monoclinic La$_{4}$Ba$_{2}$S$_{5}$O$_{3}$ [No. 8]; ωB97X (remark: doubtful: it includes the strain energy of another functional's geometry); ΔE$_{mix}$ vs. Fd$\bar{3}$m BaLa$_{2}$O$_{4}$ and Fd$\bar{3}$m BaLa$_{2}$S$_{4}$: 37.74 meV atom⁻¹
rhombohedral La$_{4}$Ba$_{2}$S$_{7}$O [No. 160]; PBEsol+D3 (remark: doubtful: it includes the strain energy of another functional's geometry); ΔE$_{mix}$ vs. Fd$\bar{3}$m BaLa$_{2}$O$_{4}$ and Fd$\bar{3}$m BaLa$_{2}$S$_{4}$: 20.60 meV atom⁻¹